Simulation summary

Within the study of doping limits (r²SCAN+rVV10, against HSE06's band edges), Rb2PtSe2 (rubidium platinum selenide) (space group Immm) is found to have an EF − EV at the p-type doping limit of -1.69 eV and an n-type doping limit below the CBM of 0.10 eV.
Within the study of doping limits (r²SCAN, against HSE06's band edges), MgZn2O3 (magnesium zinc oxide) (space group Cmc21) is found to have an EF − EV at the p-type doping limit of 0.14 eV and an n-type doping limit below the CBM of -1.28 eV.
NaYTe2 (space group R-3m) was studied in the study of doping limits (r²SCAN+rVV10, against HSE06's band edges), where its EF − EV at the p-type doping limit equals -0.03 eV and its n-type doping limit below the CBM equals -0.61 eV.
Within the study of doping limits (r²SCAN, against HSE06's band edges), SmScS3 (space group Pnma) is found to have an EF − EV at the p-type doping limit of -0.20 eV, an n-type doping limit below the CBM of 0.11 eV and a larger of the doping-limit offsets EC − E_lim(n) and E_lim(p) − EV of 0.11 eV.